First-principles data

* I4/mcm Mo5Ge3(101) on P42/mnm TaO2(101), fit 2: r²SCAN+rVV10 work of separation W_sep 2.58 J/m², smallest cross-interface atomic separation 2.10 Å, contact potential Vc 1.19 eV
* vacancy-ordered double perovskite Cs2ZrCl6(110)/cubic BaSnO3(110) stack: r²SCAN+rVV10 with HSE06 band edges Ev(Cs2ZrCl6) - Ev(BaSnO3) -0.880 eV, Ec(Cs2ZrCl6) - Ec(BaSnO3) 1.46 eV